DFT results

the fcc Rh Σ83(735)[11-2] STGB was studied in RPBE (remark: the same calculation in r2SCAN missed its lab check), where its grain-boundary energy, γ<sub>GB</sub> equals 1.271 J/m^2. Within r2SCAN, the Σ3 [1-10] (771)/(113) asymmetrical tilt grain boundary in diamond-structure silicon (remark: not checked against measurements) is found to have a grain-boundary energy, γ<sub>GB</sub> of 0.395 J/m^2 and an excess volume normalized by grain boundary area of 0.04 Å.